{"formula": "AlN(0001), with three F for every four top Al atoms, after adsorbing 6.0 HF per nm²", "case": "reaction HF(g) → HF(surface, split or whole), 1.00 nm² cell", "xc": "r2SCAN+rVV10", "remark": "not checked against measurements; a rebuilt layer, which a real surface needn't reach; the polar slab has an unscreened field", "mean ΔE_rxn from zero up to this coverage [eV]": -2.24, "coverage-averaged reaction energy, 4.0 nm⁻² → this coverage [eV]": -2.07}
{"formula": "bare InP(110) following oxygen adsorption, 2.0 × 10¹⁴ cm⁻² O added", "case": "reaction 1/2 O2(g) → O(surface), A = 1.47 nm² per surface cell", "xc": "HSE06//r2SCAN+rVV10", "remark": "r2SCAN+rVV10 missed its lab check on metals; a rebuilt layer, which a real surface needn't reach", "mean ΔE_rxn from zero up to this coverage [eV]": -2.65, "coverage-averaged reaction energy, 0.7 nm⁻² → this coverage [eV]": -3.21}
{"formula": "initially bare tetragonal SrTiO3(001), SrO-ended, after replacing 2.5 O per nm² by 2 Br each", "case": "reaction O(surface) + Br2(g) → 2 Br(surface) + 1/2 O2(g), 1.21 nm² cell", "xc": "r2SCAN+rVV10", "remark": "not checked against measurements; a rebuilt layer, which a real surface needn't reach", "mean ΔE_rxn from zero up to this coverage [eV]": -1.83}
{"formula": "initially unpassivated silicon (111), 2×2 adatom model with rest atoms, after adsorbing 5.2 chlorine atoms per nm²", "case": "reaction HCl(g) → Cl(surface) + 1/2 H2(g), A = 1.53 nm² per surface cell", "xc": "rev-vdW-DF2//r2SCAN+rVV10", "remark": "r2SCAN+rVV10 missed its lab check on metals; a rebuilt layer, which a real surface needn't reach", "mean ΔE_rxn from zero up to this coverage [eV]": -1.68}
{"formula": "rutile GeO2 with 5.6 substitutions per nm² (2 Cl for one O) on its originally clean (110) facet", "case": "reaction O(surface) + Cl2(g) → 2 Cl(surface) + 1/2 O2(g), A = 1.07 nm² per surface cell", "xc": "rev-vdW-DF2//r2SCAN+rVV10", "remark": "not checked against measurements; a rebuilt layer, which a real surface needn't reach; sensitive to the slab's thickness", "mean ΔE_rxn from zero up to this coverage [eV]": 0.06}
{"formula": "(010) surface of NiSi (indexed in Pnma with b as the shortest axis), initially clean, following adsorption of 0.9 sulfur atoms per nm²", "case": "reaction S(g) → S(surface), A = 1.13 nm² per surface cell", "xc": "RPBE//r2SCAN+rVV10", "remark": "not checked against measurements; a rebuilt layer, which a real surface needn't reach; the starting surface has a lower form", "mean ΔE_rxn from zero up to this coverage [eV]": -4.27}
{"formula": "clean Rh(111) surface after uptake of 24.1 F atoms/nm²", "case": "reaction 1/2 F2(g) → F(surface), A = 0.75 nm² per surface cell", "xc": "r2SCAN+rVV10", "remark": "this method missed its lab check; a rebuilt layer, which a real surface needn't reach; r2SCAN+rVV10's magnetism here may be an artefact", "mean ΔE_rxn from zero up to this coverage [eV]": -2.37, "coverage-averaged reaction energy, 16.1 nm⁻² → this coverage [eV]": -2.18}
{"formula": "clean Ru(10-10) surface after uptake of 1.1 S atoms/nm²", "case": "reaction S(g) → S(surface), A = 0.92 nm² per surface cell", "xc": "r2SCAN+rVV10", "remark": "this method missed its lab check; r2SCAN+rVV10's magnetism here may be an artefact", "mean ΔE_rxn from zero up to this coverage [eV]": -6.19}
{"formula": "bare NbN(100) following hydrogen adsorption, 20.6 × 10¹⁴ cm⁻² H added", "case": "reaction 1/2 H2(g) → H(surface), A = 0.78 nm² per surface cell", "xc": "rev-vdW-DF2//r2SCAN+rVV10", "remark": "not checked against measurements; a rebuilt layer, which a real surface needn't reach", "mean ΔE_rxn from zero up to this coverage [eV]": -0.11, "coverage-averaged reaction energy, 15.5 nm⁻² → this coverage [eV]": -0.16}
{"formula": "β-phase Si3N4(0001) with 6.0 OH and 6.0 NH per nm² and 0.7 HF per nm² adsorbed on it", "case": "reaction HF(g) → HF(surface, split or whole), A = 1.50 nm² per surface cell", "xc": "r2SCAN+rVV10", "remark": "not checked against measurements; the starting surface has a lower form", "mean ΔE_rxn from zero up to this coverage [eV]": -1.01}
{"formula": "N-covered CoSi2(111), Si-Co-Si trilayer terminated (0.9 N per nm², starting from the bare surface)", "case": "reaction N(g) → N(surface), A = 1.10 nm² per surface cell", "xc": "r2SCAN+rVV10", "remark": "not checked against measurements; a rebuilt layer, which a real surface needn't reach; r2SCAN+rVV10's magnetism here may be an artefact", "mean ΔE_rxn from zero up to this coverage [eV]": -4.79}
{"formula": "initially bare GaN(10-10), after adsorbing 18.3 H per nm²", "case": "reaction 1/2 H2(g) → H(surface), 0.99 nm² cell", "xc": "rev-vdW-DF2//r2SCAN+rVV10", "remark": "not checked against measurements; a rebuilt layer, which a real surface needn't reach", "mean ΔE_rxn from zero up to this coverage [eV]": -0.51, "coverage-averaged reaction energy, 12.2 nm⁻² → this coverage [eV]": 0.19}